InAl<sub>3</sub>P<sub>2</sub>As<sub>2</sub> (P3m1, #156) / HSE06 / computed max. energy gap near E<sub>F</sub> 2.265 eV / computed E<sub>LUMO</sub> − E<sub>HOMO</sub> 2.265 eV
ZrCrB(001) (P4/nmm, #129), 20.1 Å thick layer / LDA / specific surface energy 2.0 J m-2
c-zirconium(IV) nitride (I-43d, #220), F replacing N (F<sub>N</sub>), 1 out of 16 / r²SCAN / substitution energy -1.0 eV
AgAu<sub>3</sub>Hg<sub>4</sub>Se<sub>3</sub>S (P1, #1) / PBEsol / direction-averaged hole mass m<sub>h</sub> (harmonic mean) 0.234 m₀ / enthalpy of mixing ΔH<sub>mix</sub> from the P-1 end members AgAu<sub>3</sub>Hg<sub>4</sub>S<sub>4</sub> and AgAu<sub>3</sub>Hg<sub>4</sub>Se<sub>4</sub> 2.364 meV/atom